DFT results

With WC, we obtain for Zn substituting for Al (Zn_Al) in rock-salt aluminum nitride (substitution level 1/16) (remark: doubtful: it includes the strain energy of another functional's geometry) a ΔE_sub of 4.26 eV.